* SiO₂ [P1, no. 1], +2% [100] uniaxial strain: non-SCC DFTB (tight binding) strain energy Es 2.201 meV per atom, uniaxial stress (tension positive) 2.210 GPa
* lanthanum palladium aluminum silicide (La₂Pd₄Al₃Si) [P4̄m2, no. 115], +1.6% biaxial strain parallel to (100): HSE06 strain energy Es 3.893 meV per atom, half-trace of the in-plane stress tensor (compression negative) 2.433 GPa
* ordered GaAs₀.₂Sb₀.₈ [I4̄, no. 82], +0.75% biaxial strain parallel to (110): MACE-MPA-0 (machine-learned potential) strain energy Es 0.838 meV per atom, half-trace of the in-plane stress tensor (compression negative) 0.623 GPa
* epsilon-TiO, +1.5% biaxial strain parallel to (0001): PBEsol strain energy Es 6.440 meV per atom, half-trace of the in-plane stress tensor (compression negative) 6.701 GPa
* L12 Ni3Sn [Pm-3m], -1% biaxial strain in the (001) plane: SevenNet-l3i5 (machine-learned potential) strain energy Es 1.569 meV per atom, half-trace of the in-plane stress tensor (compression negative) -1.981 GPa
* Ce₂Pt₄ZnSn₃ intermetallic [P4̄m2, no. 115], (110) in-plane biaxial strain of -2.25%, no out-of-plane cell relaxation: PET-OMat-S (machine-learned potential) strain energy Es 15.62 meV per atom, half-trace of the in-plane stress tensor (compression negative) -5.315 GPa
* galena (PbS) [Fm3̄m, no. 225], +1% biaxial strain parallel to (110): AM05 strain energy Es 1.693 meV per atom, half-trace of the in-plane stress tensor (compression negative) 1.030 GPa
* AgCuInGaSe₄ [I4̄, no. 82], +1% biaxial strain parallel to (100): SOGGA strain energy Es 0.821 meV per atom, half-trace of the in-plane stress tensor (compression negative) 0.568 GPa
* shandite-type Ni₃In₂Se₂, -0.5% [11̄00] uniaxial strain: PET-OMAD-S (machine-learned potential) strain energy Es 0.112 meV per atom, uniaxial stress (tension positive) -0.441 GPa
* t-ZrO₂, [001]–[110] shear strain: +2.25%: WC strain energy Es 0.753 meV per atom, tangential stress 0.777 GPa
* W₃MoGe₂Si₆ [Pm, no. 6], +1% [010] uniaxial strain: MACE-MPA-0 (machine-learned potential) strain energy Es 2.155 meV per atom, uniaxial stress (tension positive) 4.939 GPa
* hafnium zirconium palladium sulfide (HfZrPdS₆) [P1, no. 1], +2% biaxial strain parallel to (010): SevenNet-l3i5+D3(BJ) (machine-learned potential) strain energy Es 6.753 meV per atom, half-trace of the in-plane stress tensor (compression negative) 2.535 GPa